At the r2SCAN+rVV10 level, TlLiTe (No. 216) shows a mean atomic volume of 28 Å3/atom.
According to r²SCAN, AlNbO4 (aluminum niobate) (No. 216) has a magnetic moment of 0.0 μ_B/atom.
At the r²SCAN level, LiCa2C3H (No. 127) shows an E_f of -0.4 eV per atom.
According to HSE06+D3, SnSe2 (P42/nmc) has a magnetic moment of 0.0 μ_B/atom.
According to PBEsol, from the optical spectrum, SrPtAs (P63/mmc) (wavelength: 633, thickness: 10) has an ωp,intra of 4.71 eV.
At the r²SCAN level, Si4O5(PO4)2 (P-1) shows a static k value of 5.
According to r2SCAN+rVV10, Sn6CdBa4 (No. 187) has an E_f of -0.7 eV per atom.
At the r2SCAN+rVV10 level, Sr2H3I (No. 164) shows an E_f of -1.0 eV per atom.